First-principles data

InAl3As4 (P-43m, no. 215) was studied in r²SCAN, where its B_0 equals 71 GPa.
Within r²SCAN, Sr2Rh3Ir2B4 (Cmmm, no. 65) is found to have a B_0 of 153 GPa.
Within r²SCAN, TiW7 (Im-3m) is found to have a B_0 of 294 GPa.
Within r²SCAN, Hf4Ta3Mo4Os (P4/mmm, no. 123) is found to have a B_0 of 189 GPa.
Within r²SCAN, MgPo (F-43m) is found to have a B_0 of 32 GPa.
Within r²SCAN, Sc2NF2 (P-3m1, no. 164) is found to have a B_0 of 65 GPa.
Within r²SCAN, GdFeNi4 (Cmmm, no. 65) is found to have a B_0 of 153 GPa.
Within r²SCAN, CsK3O (P-3m1, no. 164) is found to have a B_0 of 5 GPa.